Within r²SCAN, K3Tl(SO4)2 in P-3m1 is found to have a distance to the next valence band of 0.22 eV.

B1 Fr1 Na2 S3 in Pmmn was studied in r²SCAN+rVV10, where its distance to the next valence band equals 0.00 eV.

Bi1 Si1 Te3 in P-31m was studied in r²SCAN+rVV10, where its distance to the next valence band equals 0.53 eV.

Fr1 H1 Se1 in I4/m was studied in r²SCAN+rVV10, where its distance to the next valence band equals 0.00 eV.

C4H5ON2Br in P-1 was studied in r²SCAN+rVV10, where its distance to the next valence band equals 0.21 eV.

Within r²SCAN+rVV10, Ca1 Ce1 Se4 Tl2 in P2/m is found to have a distance to the next valence band of 0.63 eV.

Within r²SCAN+rVV10, At2 Na4 O1 in I4/mmm is found to have a distance to the next valence band of 0.00 eV.

Au1 Cs1 F6 in R-3 was studied in r²SCAN, where its distance to the next valence band equals 0.00 eV.

ZnAl2SeS3 in P1 was studied in r²SCAN, where its distance to the next valence band equals 0.13 eV.

B4 O7 Pb1 in Pmn21 was studied in r²SCAN, where its distance to the next valence band equals 0.19 eV.

Within r²SCAN+rVV10, C20H18CdN8O10 in P-1 is found to have a distance to the next valence band of 0.11 eV.

Within r²SCAN, Cu2 Se1 in P43212 is found to have a distance to the next valence band of 0.19 eV.

Within r²SCAN+rVV10, Cl2 F2 Sn1 in P-1 is found to have a distance to the next valence band of 0.01 eV.

Within r²SCAN+rVV10, C19H12ClF3O3 in P-1 is found to have a distance to the next valence band of 0.19 eV.

Within r²SCAN+rVV10, C20H22N2O in P1 is found to have a distance to the next valence band of 0.73 eV.

Within r²SCAN, CaPd(PO4)2 in P-3 is found to have a distance to the next valence band of 0.18 eV.